Simulation summary

1. β-ZrF₄(100) slab with one ZrF₄ unit added, ligand transfer F* + AlCl(CH3)2 → CH3* + AlFCl(CH3), which hands CH3 to the added Zr atom (originally bonded to 6 F), surface unit cell of 1.54 nm²: r2SCAN+rVV10 qTS(F) of the reacting atom (Bader) -0.76 e, qTS(Zr) of the reacting atom (Bader) 2.75 e, qTS(Al) of the reacting atom (Bader) 2.47 e, qTS(C) of the reacting atom (Bader) -0.67 e
2. non-crystalline HfF₄, ligand transfer F* + SiCl3(CH3) → Cl* + SiFCl2(CH3), which hands Cl to a top Hf atom (originally bonded to 6 F), surface unit cell of 1.39 nm²: r2SCAN+rVV10 (remark: one site of one small amorphous model) qTS(F) of the reacting atom (Bader) -0.82 e, qTS(Hf) of the reacting atom (Bader) 2.86 e, qTS(Si) of the reacting atom (Bader) 2.97 e, qTS(Cl) of the reacting atom (Bader) -0.65 e